Computed values

## otherwise adsorbate-free Ge(001)-2×1 at −3.0% in-plane strain, reaction SiH2* → SiH* + H* (decomposition of an adsorbed fragment; the group's H moves to a surface Ge atom that is bonded to its site) bridging neighbouring atoms of two dimers in one row (Ge and Ge), 2.41 nm² cell
transition-state theory on HSE06-D3(BJ)//r²SCAN+rVV10 results
remark: r2SCAN+rVV10 missed its lab check on barriers; a state with two lone dangling bonds may have a lower, spin-polarized form
log10(k/s⁻¹) at 300 °C: 2.7
log10(k/s⁻¹) at 400 °C: 4.3
log10(k/s⁻¹) at 500 °C: 5.4

## β-Si3N4(0001) with 6.0 NH2 and 6.0 NH per nm², etch step (*N)2(*NH)Si(NH2) + HF(g) + HF(g) → (*N)(*NH)SiF(NH2) + *NH + HF(g) (HF breaking the Si-N back bond (to *N), with a second HF as the proton's relay), 1.50 nm² cell
transition-state theory on ωB97M-V//r²SCAN+rVV10 with a CCSD(T) cluster correction results
remark: r2SCAN+rVV10 missed its lab check on barriers; a higher saddle may lie on the way; the products lie above the transition state; the saddle covers only a later part of the step; this method's largest rise lies between other states
log10 of the surface reaction rate constant in s⁻¹ at 25 °C, from the adsorbed state: -17.5
log10 of the surface reaction rate constant in s⁻¹ at 250 °C, from the adsorbed state: -4.6
log10 of the surface reaction rate constant in s⁻¹ at 600 °C, from the adsorbed state: 2.3

## (101)-oriented alpha-cristobalite SiO₂ with a silanol number of 4.9 OH/nm2 (all single silanols), reaction Zn-O-H* + SiH3(NiPr2) → Zn-O-SiH3* + HNiPr2 (next cycle's ligand exchange; following O-H* + ZnMe2 → O-ZnMe* + CH4 and then O-ZnMe* + H2O → O-Zn(OH)* + CH4; the grafted Zn is bonded to one O and one OH of the surface), 1.63 nm² cell
transition-state theory on HSE06-D3(BJ)//r²SCAN+rVV10 results
remark: r2SCAN+rVV10 missed its lab check on barriers; a barrierless path may exist; a lower path may exist; the reference surface relaxed to a lower form
base-10 logarithm of the forward reaction rate constant (s⁻¹) from the adsorbed complex at 100 °C: 4.7
base-10 logarithm of the forward reaction rate constant (s⁻¹) from the adsorbed complex at 200 °C: 6.3
base-10 logarithm of the forward reaction rate constant (s⁻¹) from the adsorbed complex at 300 °C: 7.4
base-10 logarithm of the forward reaction rate constant (s⁻¹) from the adsorbed complex at 400 °C: 8.1

## hydroxylated α-Al₂O₃ substrate, (0001) face, bridging OH site density 15.3 nm⁻², reaction O-H* + (O)2Al(OiPr)* → (O)3Al* + iPrOH (later ligand exchange; following O-H* + AlMe2(OiPr) → O-AlMe(OiPr)* + CH4 and then O-H* + O-AlMe(OiPr)* → (O)2Al(OiPr)* + CH4; the grafted Al is bonded to two O and one OH of the surface), 1.37 nm² cell
transition-state theory on r²SCAN+rVV10 results
remark: this method missed its lab check on barriers; the products lie above the transition state
log10(k/s⁻¹) at 100 °C: 4.4
log10(k/s⁻¹) at 200 °C: 6.2
log10(k/s⁻¹) at 300 °C: 7.3
log10(k/s⁻¹) at 400 °C: 8.2

## hydroxylated bixbyite In₂O₃(111) surface with a bridging OH density of 3.4 nm⁻², reaction OH* + H2O2 → OOH* + H2O (surface group's replacement), 1.78 nm² cell
transition-state theory on rev-vdW-DF2//r²SCAN+rVV10 results
remark: not checked against measurements; a higher saddle may lie on the way; the barrier may be largely the molecule's release from another site; the products lie above the transition state; the saddle may be that of another motion
log10 of the surface reaction rate constant in s⁻¹, starting from the adsorbed state, at 100 °C: 7.9
log10 of the surface reaction rate constant in s⁻¹, starting from the adsorbed state, at 200 °C: 9.1
log10 of the surface reaction rate constant in s⁻¹, starting from the adsorbed state, at 300 °C: 9.8
log10 of the surface reaction rate constant in s⁻¹, starting from the adsorbed state, at 400 °C: 10.4

## Ta(110) with a terrace Cl density of 0.8 per nm², etch step *TaOCl + *Cl → TaOCl2(g) (the Ta is an adatom, and takes Cl from the terrace), 1.23 nm² cell
transition-state theory on r²SCAN+rVV10 results
remark: not checked against measurements; a higher saddle may lie on the way; the products lie above the transition state
log10(k/s⁻¹) for barrier crossing at 25 °C: -1.7
log10(k/s⁻¹) for barrier crossing at 250 °C: 4.4
log10(k/s⁻¹) for barrier crossing at 600 °C: 7.7

## bare Al(111), reaction H2O → OH* + H* (dissociative adsorption), 1.10 nm² cell
transition-state theory on r²SCAN+rVV10 results
remark: this method missed its lab check on barriers
log10 of the surface reaction rate constant in s⁻¹, starting from the adsorbed state, at 300 °C: 7.7
log10 of the surface reaction rate constant in s⁻¹, starting from the adsorbed state, at 400 °C: 8.4

## adsorbate-free InAs(110), reaction Zn(C2H5)2(g) → ZnC2H5* + C2H5* (dissociative adsorption; ZnC2H5 goes to the As atom and C2H5 to the In atom) at two bonded surface atoms (bare In and bare As), 1.57 nm² cell
transition-state theory on ωB97M-V//r²SCAN+rVV10 results
remark: r2SCAN+rVV10 missed its lab check on barriers
log10 of the surface reaction rate constant in s⁻¹, starting from the adsorbed state, at 400 °C: 9.2
log10 of the surface reaction rate constant in s⁻¹, starting from the adsorbed state, at 550 °C: 9.8
log10 of the surface reaction rate constant in s⁻¹, starting from the adsorbed state, at 700 °C: 10.1

## clean Si(111)-2×2 with adatoms, reaction GeH3CH3(g) → GeH2CH3* + H* (dissociative adsorption; GeH2CH3 goes to the Si rest atom and H to the Si adatom) at an adatom and the nearest rest atom (bare Si and bare Si), 1.54 nm² cell
transition-state theory on rev-vdW-DF2//r²SCAN+rVV10 results
remark: r2SCAN+rVV10 missed its lab check on barriers
log10 of the surface reaction rate constant in s⁻¹, starting from the adsorbed state, at 800 °C: 8.5
log10 of the surface reaction rate constant in s⁻¹, starting from the adsorbed state, at 1000 °C: 9.0

## otherwise clean GaN(10-10), strained by +1.5% in its plane, reaction H* + H* → H2(g) (recombinative desorption) at two bonded surface atoms (Ga-H and N-H), 1.35 nm² cell
transition-state theory on RPBE//r²SCAN+rVV10 results
remark: r2SCAN+rVV10 missed its lab check on barriers
log10(k/s⁻¹) at 700 °C: 1.8
log10(k/s⁻¹) at 900 °C: 3.8
log10(k/s⁻¹) at 1100 °C: 5.2

## amorphous AlOF, ligand transfer F* + HCOOH → HCOO* + HF, which hands HCOO to a top Al atom (originally bonded to 4 F and 2 O), 1.39 nm² cell
transition-state theory on HSE06-D3(BJ)//r²SCAN+rVV10 results
remark: r2SCAN+rVV10 missed its lab check on barriers; a higher saddle may lie on the way; one site of one small amorphous model; other bonds change too; the barrier may be largely the molecule's release from another site; the products lie above the transition state; the starting site has a lower form
log10 of the surface reaction rate constant in s⁻¹ at 150 °C, from the adsorbed state: -14.0
log10 of the surface reaction rate constant in s⁻¹ at 250 °C, from the adsorbed state: -8.9
log10 of the surface reaction rate constant in s⁻¹ at 350 °C, from the adsorbed state: -5.4

## dimerized Si₀.₅Ge₀.₅(100) with OH at the Si end and H at the Ge end of each dimer, on alternating sides of the row, etch step (*Ge)2(*GeH)Si(OH) + H2O(g) + H2O(g) → (*Ge)(*GeH)Si(OH)2 + *GeH + H2O(g) (H2O breaking the Si-Ge back bond, with a second H2O as the proton's relay), at the Si that starts bonded to O at 1.66, Ge at 2.39, Ge at 2.39 and Ge at 2.46 Å, whose 2.39 Å bond breaks, 1.22 nm² cell
transition-state theory on r²SCAN+rVV10 results
remark: this method missed its lab check on barriers; one random arrangement of the alloy
log10 k (k in s⁻¹, reaction from the adsorbed state, 25 °C): -12.8
log10 k (k in s⁻¹, reaction from the adsorbed state, 250 °C): -2.5
log10 k (k in s⁻¹, reaction from the adsorbed state, 600 °C): 3.0